Task: estimate the LAK with a full core hole on r2SCAN geometries result for an O atom (neighbours In at 2.04 Å (which has 6 O), In at 2.14 Å (5 O), In at 2.15 Å (7 O); 3.4 Å from the defect) at an O vacancy (charge 0; the missing O was bonded to 1 In and 2 Ga; nearest metals Ga at 1.4 Å, Ga at 1.6 Å, In at 2.6 Å, In at 3.8 Å and In at 3.9 Å) in a-In-Ga-O (cation ratio In:Ga = 1:1) (1 eV broadening applied, energy calibrant: measured ZnO peak) (remark: such values missed their lab check; a learned potential made the glass).
Answer: oxygen K-edge absorption peak energy (5th of 5 peaks) 546.6 eV

Q: What does r2SCAN with half a core hole give for an O atom (neighbours Ga at 1.88 Å (which has 4 O), Ga at 2.03 Å (5 O), In at 2.22 Å (5 O), In at 2.27 Å (5 O)) in low-density a-InGaZnO4 (ρ = 4.75 g/cm³) (defect-free quenched configuration #3, spectral broadening 1 eV, measured ZnO peak used as the energy calibration standard) (remark: such values missed their lab check; a learned potential made the glass)?
A: The oxygen K-edge absorption peak energy (5th of 5 peaks) is 543.7 eV.

Q: What does r2SCAN with half a core hole give for an O atom (neighbours In at 2.05 Å (which has 5 O), In at 2.07 Å (5 O), In at 2.14 Å (4 O); 2.44 Å from the defect) at an O vacancy (charge 0; the missing O was bonded to 4 In; nearest metals In at 1.6 Å, In at 2.0 Å, In at 2.2 Å, In at 2.6 Å and Ga at 3.7 Å) in amorphous indium gallium zinc oxide with an atomic ratio of In:Ga:Zn = 4:1:1 (1 eV broadening applied, energy calibrant: measured ZnO peak) (remark: such values missed their lab check; a learned potential made the glass; it may ionize in a larger cell)?
A: The oxygen K-edge absorption peak energy (5th of 5 peaks) is 545.3 eV.

Task: estimate the r2SCAN with half a core hole result for an O atom (neighbours Zn at 1.83 Å (which has 4 O), Zn at 1.91 Å (4 O), Zn at 1.92 Å (4 O)) in amorphous indium gallium zinc oxide with an atomic ratio of In:Ga:Zn = 1:1:2 (defect-free quenched configuration #1, spectral broadening 1 eV, measured ZnO peak used as the energy calibration standard) (remark: such values missed their lab check; a learned potential made the glass).
Answer: oxygen K-edge absorption peak energy (5th of 5 peaks) 546.8 eV